Calculated properties

## AlAs in F-43m, substitutional Zn on the Al site at the As-core 90° Shockley partial, Burgers vector 1/6⟨112⟩, line along ⟨110⟩, glide plane (111), core structure: glide set, with the double-period reconstruction, one defect per 16.1 Å of line
DFT-r2SCAN results
shortest bond length of Zn at the dislocation core in the -1 charge state: 2.45 Å
Löwdin charge on Zn at the dislocation core in charge state -1: 1.25 e
separation between the most favourable binding site and the centre of the dislocation core in charge state -1: 0.8 Å
percentage excess in Voronoi volume, in the pristine core, at its preferred site in charge state -1: 2.6 %